First-principles data

Compound & Symmetry & System & Theory & Result \\
\hline
monoclinic CrV2S4(20-1) surface & No. 12 & S-terminated, with VS beneath & r²SCAN & electron work function 4.80 eV \\
aluminum nitride (AlN) & - & boron atom occupying an aluminum lattice site adjacent to a native nitrogen interstitial & PBE0 & complex binding energy (isolated defects minus complex) for (B_Al-N_i)^••• from B_Al^• + N_i^•• 1.73 eV; complex binding energy (isolated defects minus complex) for (B_Al-N_i)^•• from B_Al^• + N_i^• 1.87 eV; complex binding energy (isolated defects minus complex) for (B_Al-N_i)^• from B_Al^× + N_i^• 1.15 eV; complex binding energy (isolated defects minus complex) for (B_Al-N_i)^× from B_Al^× + N_i^× 1.74 eV; complex binding energy (isolated defects minus complex) for (B_Al-N_i)′ from B_Al^× + N_i′ 1.70 eV \\